{"formula": "4H-silicon carbide", "case": "complex formed by antisite Si on the C sublattice and B at the C position, 4H polytype, charge 0, spin 1/2, on the quasi-cubic site of C and the quasi-cubic site of C, about C1 symmetry, nucleus: C with 4 Si at 1.88 to 1.89 Å, 3.11 Å from the atom with the most spin", "xc": "hybrid DFT (HSE06)", "isotropic ¹³C hyperfine coupling a [MHz]": 21.4, "axial ¹³C hyperfine coupling b (A∥ = a + 2b) [MHz]": 5.41, "net spin on the atom (in its Voronoi cell) [electrons]": 0.052, "net s spin on the atom (in its PAW sphere) [electrons]": 0.004, "net p spin on the atom (in its PAW sphere) [electrons]": 0.029}
{"formula": "cubic diamond (carbon)", "case": "substitutional Pt impurity, charge -1, spin 3/2, about Td symmetry, nucleus: C with 4 C at 1.54 Å, 4.62 Å from the atom with the most spin, mean of 4 alike", "xc": "PBEsol on HSE06 geometries", "isotropic ¹³C hyperfine coupling a [MHz]": 3.60, "axial ¹³C hyperfine coupling b (A∥ = a + 2b) [MHz]": 0.12, "net spin on the atom (in its Voronoi cell) [electrons]": 0.003}